[LDA] Pca2₁ Hf0.5Zr0.5O2 with an uncompensated oxygen-vacancy concentration of 3.12% of the O sublattice, (111) thin film under 0% epitaxial strain, equal biaxial, one Hf16Zr16O62 SQS supercell, single-domain, Cartesian 1 along the longest lattice vector of the polar cell, 3 along +P with fluorite as the zero of polarization (remark: not checked against measurements): elastic tensor component C44 = 91 GPa, elastic tensor component C55 = 98 GPa, elastic tensor component C66 = 137 GPa
[LDA] polar orthorhombic (Pca21) HfO2 with Ce on 6.25% of the cation sites, (001) thin film under +1% epitaxial strain, equal biaxial, one Hf30Ce2O64 SQS supercell, single-domain, Cartesian 1 along the longest lattice vector of the polar cell, 3 along +P with fluorite as the zero of polarization (remark: not checked against measurements): elastic tensor component C44 = 91 GPa, elastic tensor component C55 = 89 GPa, elastic tensor component C66 = 126 GPa